First-principles data

With r²SCAN, we obtain for diffusion of the pair of substitutional Cl and a vacancy on N sites along the (11-22) twin boundary in WC-type TaN (remark: not checked against measurements; not relaxed in its magnetic state) a migration barrier in the easiest direction minus the bulk's of -0.99 eV and a migration barrier in the easiest direction minus the bulk's, plus the segregation energy of -6.19 eV.